{"compound": "wurtzite AlP", "system": "(10-10) facet, film 13.3 angstroms in thickness", "method": "PBE+D3(BJ)", "EA [eV]": 3.81}
{"compound": "SnSi5 (tin silicide)", "space_group": "No. 156", "system": "(11-20) facet, H-terminated 6.0 Å slab", "method": "HSE06", "EA [eV]": 3.12}